DFT results

| Formula | Symmetry | System | Theory | Result |
|---|---|---|---|---|
| orthorhombic NbWMo2S8 | Pmm2, #25 | sheared by +4.5% between the [100] and [001] axes | r²SCAN+D3(BJ) | average distance from each atom to its closest neighbor 2.397 Å; min. W–1NN distance 2.394 Å; longest W bond length in the first coordination shell 2.429 Å |
| Cu2PbTiO4 | I-4m2 | at 10 GPa | DFT-PBE | volume 12 A^3/atom |